Simulation summary

1. Fe2PdNi (I4/mmm), (100) surface, 7.2 Å film: HSEsol (remark: doubtful: the cells may be in different spin or electronic states, so their differences needn't come from the stated change) net magnetic moment μ 1.88 μ_B/atom
2. (100) MnPt$_{5}$ surface (Cmmm), 7.7-Å-thick slab: LDA net magnetic moment μ 0.71 μ_B/atom
3. AmI2 (P21/c), (001) surface, 11.4 Å film: PBEsol+U net magnetic moment μ 2.33 μ_B/atom
4. Ir$_{2}$CoAl, slab model of the (11$\bar{2}$0) surface, with a thickness of about 8 Å: HSE06 net magnetic moment μ 0.52 μ_B/atom
5. BaOsCoO6 (P312): r²SCAN net magnetic moment μ 0.11 μ_B/atom
6. Fe$_{2}$Pt, slab model of the (001) surface, with a thickness of about 11 Å: r²SCAN net magnetic moment μ 2.21 μ_B/atom
7. (100) α-Sr$_{2}$VO$_{4}$ surface (I4/mmm), 3.8-Å-thick slab: PBEsol net magnetic moment μ 0.14 μ_B/atom
8. CuAgBiO4 (P-1): HSE03 net magnetic moment μ 0.14 μ_B/atom
9. FeCoNi3 (I4mm), (110) surface, 6.9 Å film: HISS (remark: doubtful: the cells may be in different spin or electronic states, so their differences needn't come from the stated change) net magnetic moment μ 1.58 μ_B/atom
10. Cr$_{4}$AgZnTe$_{2}$Se$_{6}$ (R3m): r2SCAN+rVV10 net magnetic moment μ 0.81 μ_B/atom
11. (100) BaLaNiRuO$_{6}$ surface (I$\bar{4}$), 8.3-Å-thick slab: PBEsol net magnetic moment μ 0.40 μ_B/atom
12. Co$_{2}$Cu$_{3}$Al$_{2}$ (R3m): r²SCAN net magnetic moment μ 0.47 μ_B/atom
13. (0001) CaIrO$_{3}$ surface (R$\bar{3}$), 14.5-Å-thick slab: r²SCAN net magnetic moment μ 0.20 μ_B/atom
14. CaMnIrGe2 (I-4m2): r²SCAN net magnetic moment μ 0.58 μ_B/atom
15. SrMgZn, slab model of the (001) surface, slab thickness of about 8 Å, indexed in the ordered cell, Sr atoms nearest the surface replaced with Eu: LDA+U+SOC net magnetic moment μ 2.38 μ_B/atom
16. LiFeTi2O6 (R3): MS2 (remark: not the ground state) net magnetic moment μ 0.50 μ_B/atom